{"formula": "GaN (gallium nitride)", "case": "Rh on the Ga site, net spin 0 μB at charge +2 and 1 μB at charge +1", "xc": "HISS", "mass-weighted displacement ΔQ between charge states +2 and +1 [amu^½ Å]": 1.39, "ΔR_max between charge states +2 and +1 [Å]": 0.16}
{"formula": "AlN (aluminum nitride)", "case": "Ru on the Al site, net spin 0 μB at charge +1 and 1 μB at charge 0", "xc": "DFT-HSE06", "mass-weighted displacement ΔQ between charge states +1 and 0 [amu^½ Å]": 1.30, "ΔR_max between charge states +1 and 0 [Å]": 0.16}
{"formula": "α-quartz O2Si", "case": "C on the O site, net spin 2 μB at charge 0 and 1 μB at charge -1", "xc": "DD-r2SCAN", "mass-weighted displacement ΔQ between charge states 0 and -1 [amu^½ Å]": 2.03, "ΔR_max between charge states 0 and -1 [Å]": 0.28}
{"formula": "beta-Si3N4", "sg": "P63/m", "case": "vacancy of Si, net spin 2 μB at charge 0 and 1 μB at charge -1", "xc": "DFT-r2SCAN", "mass-weighted displacement ΔQ between charge states 0 and -1 [amu^½ Å]": 0.94, "ΔR_max between charge states 0 and -1 [Å]": 0.09}
{"formula": "monoclinic Ga2O3", "case": "Fe on the Ga site, on the Ga site with 6 O neighbours at a mean 2.00 Å, net spin 4 μB at charge +1 and 5 μB at charge 0", "xc": "DFT-HSE06", "remark": "the spin is unsure", "mass-weighted displacement ΔQ between charge states +1 and 0 [amu^½ Å]": 2.09, "ΔR_max between charge states +1 and 0 [Å]": 0.16}
{"formula": "Si", "case": "Nb interstitial, net spin 1 μB at charge 0 and 0 μB at charge -1", "xc": "DD-r2SCAN", "mass-weighted displacement ΔQ between charge states 0 and -1 [amu^½ Å]": 0.95, "ΔR_max between charge states 0 and -1 [Å]": 0.06}
{"formula": "m-HfO2", "case": "Li interstitial, net spin 1 μB at charge 0 and 0 μB at charge -1", "xc": "HISS", "remark": "one charge is never the lowest (negative U)", "mass-weighted displacement ΔQ between charge states 0 and -1 [amu^½ Å]": 2.82, "ΔR_max between charge states 0 and -1 [Å]": 0.17}
{"formula": "V_O defect in the interface region of Si4O5N2 on Si(001)", "case": "2.8 Å into the amorphous Si4O5N2 from interface 1, at a site bonded to 2 Si", "xc": "DFT-HSE06", "remark": "one site in one model; one charge is only metastable; includes a wider rearrangement of the stack; not converged with the cell's size; this method missed its lab check; includes rebonding", "mass-weighted displacement ΔQ between charge states +1 and 0 [amu^½ Å]": 12.1}
{"formula": "monoclinic O2Zr", "case": "Al on the Zr site, net spin 1 μB at charge 0 and 0 μB at charge -1", "xc": "DFT-r2SCAN", "remark": "the same atoms are lower as another defect", "mass-weighted displacement ΔQ between charge states 0 and -1 [amu^½ Å]": 2.23, "ΔR_max between charge states 0 and -1 [Å]": 0.16}
{"formula": "interstitial H near the interface of Hf0.5Zr0.5O2/SiO2 on Si(001)", "case": "2.8 Å into the amorphous SiO2 from interface 3, the second interface of SiO2 with Hf0.5Zr0.5O2, bonded to 1 O at charge +1, bonded to 1 Si at charge -1", "xc": "DFT-HSE06", "remark": "one site in one model; includes a wider rearrangement of the stack; this method missed its lab check; includes rebonding", "mass-weighted displacement ΔQ between charge states +1 and -1 [amu^½ Å]": 20.6}
{"formula": "interstitial H near the interface of amorphous Al2O3 on β-Ga2O3(-201)", "case": "1.1 Å into the amorphous Al2O3 from interface 2, bonded to 1 O at charge +1, bonded to 1 Ga at charge -1", "xc": "DFT-HSE06", "remark": "one site in one model; this method missed its lab check; includes rebonding", "mass-weighted displacement ΔQ between charge states +1 and -1 [amu^½ Å]": 6.0}
{"formula": "c-In2O3", "case": "Mo on the In site, on the In site with 6 O neighbours at a mean 2.19 Å, net spin 1 μB at charge +2 and 2 μB at charge +1, in a metastable form at charge +2", "xc": "DD-r2SCAN", "mass-weighted displacement ΔQ between charge states +2 and +1 [amu^½ Å]": 1.43, "ΔR_max between charge states +2 and +1 [Å]": 0.13}
{"formula": "corundum (Al2O3)", "case": "C interstitial, net spin 1 μB at charge +1 and 0 μB at charge 0, in a metastable form at charge 0", "xc": "DFT-HSE06", "remark": "one charge is never the lowest (negative U)", "mass-weighted displacement ΔQ between charge states +1 and 0 [amu^½ Å]": 5.11, "ΔR_max between charge states +1 and 0 [Å]": 0.99}
{"formula": "4H-CSi", "case": "vacancy on the Si sublattice, on the hexagonal site of Si, net spin 2 μB at charge 0 and 3 μB at charge -1, in a metastable form at charge 0", "xc": "HISS", "remark": "may be a broken-symmetry spin state", "mass-weighted displacement ΔQ between charge states 0 and -1 [amu^½ Å]": 0.68, "ΔR_max between charge states 0 and -1 [Å]": 0.06}
{"formula": "InP (indium phosphide)", "case": "Ir on the In site, net spin 1 μB at charge +1 and 2 μB at charge 0", "xc": "DFT-HSE06", "remark": "the spin is unsure", "mass-weighted displacement ΔQ between charge states +1 and 0 [amu^½ Å]": 2.62, "ΔR_max between charge states +1 and 0 [Å]": 0.12}
{"formula": "monoclinic InGaZnO4 (indium gallium zinc oxide)", "sg": "P2/m", "case": "Se on the O site, with its cations ordered, on the O site with 2 Ga + 2 Zn neighbours at a mean 2.03 Å, net spin 0 μB at charge +2 and 1 μB at charge +1", "xc": "DFT-HSE06", "remark": "one charge is never the lowest (negative U)", "mass-weighted displacement ΔQ between charge states +2 and +1 [amu^½ Å]": 11.26, "ΔR_max between charge states +2 and +1 [Å]": 0.78}
{"formula": "interstitial-type H defect near the interface of a monoclinic HfO2(001) layer on non-crystalline SiO2", "case": "3.2 Å into the amorphous SiO2 from interface 2, bonded to 1 O at charge +1, bonded to 1 Si at charge -1", "xc": "DFT-HSE06", "remark": "one site in one model; its depth differs with its charge; this method missed its lab check; includes rebonding", "mass-weighted displacement ΔQ between charge states +1 and -1 [amu^½ Å]": 12.0}
{"formula": "Ge", "case": "substitutional Mo, net spin 2 μB at charge 0 and 1 μB at charge -1", "xc": "DFT-HSE06", "remark": "the spin is unsure", "mass-weighted displacement ΔQ between charge states 0 and -1 [amu^½ Å]": 1.16, "ΔR_max between charge states 0 and -1 [Å]": 0.05}